{"compound": "In4GaN4Sb", "space_group": "R3m", "method": "r2SCAN", "remark": "doubtful", "DOS near EF (about ±0.2 eV) [states/eV per atom]": 0.105}
{"compound": "LiBeZrAu", "space_group": "F-43m", "method": "PET-OMAD-S+D3(BJ) (machine-learned potential)", "Voigt–Reuss–Hill shear modulus [GPa]": 32.32, "Hill-averaged Young's modulus [GPa]": 89.37, "elastic stiffness constant C11 [GPa]": 147.5, "elastic stiffness constant C12 [GPa]": 116.7, "elastic stiffness constant C44 [GPa]": 52.80, "νH": 0.383}
{"compound": "PdSiS3", "space_group": "C2/m", "method": "LDA", "remark": "doubtful: it includes the strain energy of another functional's geometry", "ΔHf [eV per atom]": -0.7}
{"compound": "Te (tellurium)", "space_group": "P3_121", "method": "HSE06", "lattice parameter a [Å]": 4.670, "lattice constant c [Å]": 5.803, "ρ_calc [g/cc]": 5.801, "⟨dNN⟩ [Å]": 2.794, "shortest Te–X distance (X in the first shell) [Å]": 2.794, "longest center-to-vertex distance in the Te coordination polyhedron [Å]": 2.794, "experiment": "a = 4.45, c = 5.93 Å (α), density = 6.24 g/cm³ (hexagonal-rhombohedral, 293 K)"}
{"compound": "Sr2ScSbO6", "space_group": "C2/m", "method": "HSE06", "lattice parameter a [Å]": 9.820, "b [Å]": 5.678, "lattice constant c [Å]": 5.706, "ρ_calc [g/cc]": 5.608, "⟨dNN⟩ [Å]": 2.097, "conventional unit-cell parameter β [deg]": 125.4, "experiment": "Sr2ScSbO6 (tetragonal): density = 5.49 g/cm³"}
{"compound": "La6InAgZn4", "space_group": "I4/mmm", "method": "HSE06", "frequency of the lowest Γ-point optical mode (negative values denote imaginary frequencies) [cm^-1]": 30.34}
{"compound": "Pd6Cu2AgZn3", "space_group": "P-1", "method": "PET-MAD-S 1.6 (machine-learned potential)", "ΔHf [eV per atom]": -0.3}
{"compound": "GaAl3Sb4", "space_group": "Cm", "method": "r2SCAN", "transverse acoustic velocity vT in polycrystalline form [km/s]": 2.670, "θD from elastic constants [K]": 286.2}
{"compound": "Sn2SeS3", "space_group": "R-3m", "method": "WC", "remark": "doubtful: it includes the strain energy of another functional's geometry", "formation energy referenced to the Fd-3m phases of SnS2 and SnSe2 [meV atom⁻¹]": 1.812}
{"compound": "BeO", "space_group": "F-43m", "method": "r2SCAN", "remark": "without LO-TO splitting", "top zone-centre optical mode [cm^-1]": 701, "experiment": "BeO (bromellite, P63mc): highest zone-centre phonon = 1097 cm⁻¹ (Raman)"}
{"compound": "Ge2SeTe", "space_group": "R3m", "method": "r²SCAN+rVV10", "remark": "without LO-TO splitting", "top zone-centre optical mode [cm^-1]": 218}
{"compound": "RbLi2AsBr6", "space_group": "R-3", "method": "r2SCAN", "ρ_calc [g/cc]": 3.329, "⟨dNN⟩ [Å]": 2.751, "lattice parameter a [Å]": 6.771, "lattice constant c [Å]": 24.64, "⟨dNN⟩ (Rb site, 6-fold coordination) [Å]": 3.470}
{"compound": "Fe2InGe", "space_group": "Fm-3m", "method": "LDA", "remark": "not the ground state; doubtful", "ΔHf [eV per atom]": 0.1}
{"compound": "In3GaAlP5", "space_group": "Cm", "method": "LDA", "remark": "doubtful: it includes the strain energy of another functional's geometry", "ΔHf [eV per atom]": -0.3}
{"compound": "IrSn2", "space_group": "Fm-3m", "method": "PBEsol", "total EPC strength λ": 0.500, "mean free path of electrons at 300 K [nm]": 7.906}
{"compound": "LaGaSiN", "space_group": "P4/nmm", "method": "r2SCAN", "average volume per atom [A^3/atom]": 18}
{"compound": "ScGaAl2N4", "space_group": "Pm", "system": "biaxial ε∥ = -0.5%, (100) plane", "method": "HSE06", "theoretical Eg^dir [eV]": 4.482}
{"compound": "Li2LuBiTe4", "space_group": "P2/m", "method": "AM05", "hole effective mass mh* harmonically averaged over directions [m₀]": 0.267}
{"compound": "rhombohedral aluminum carbide", "system": "biaxial ε∥ = +1.5%, (11-20) plane", "method": "HSE06", "theoretical Eg^dir [eV]": 2.825}
{"compound": "TaRhIr2", "space_group": "P4/mmm", "method": "TM", "average volume per atom [A^3/atom]": 15}
{"compound": "BaSrHf3Se8", "space_group": "Cm", "method": "PBEsol", "frequency of the lowest Γ-point optical mode (negative values denote imaginary frequencies) [cm^-1]": 47.30}
{"compound": "cubic K2LiAlH6", "system": "biaxial ε∥ = -0.8%, (001) plane", "method": "WC", "average volume per atom [A^3/atom]": 11}
{"compound": "Ba3SrCa2S6", "space_group": "Cm", "method": "PBEsol", "longitudinal wave velocity of the polycrystalline aggregate [km/s]": 4.855, "transverse acoustic velocity vT in polycrystalline form [km/s]": 2.784, "θD from elastic constants [K]": 304.7}
{"compound": "Ir2In2B", "space_group": "Immm", "system": "under 4.5 GPa", "method": "MACE-MPA-0 (machine-learned potential)", "frequency of the lowest Γ-point optical mode (negative values denote imaginary frequencies) [cm^-1]": 81.37}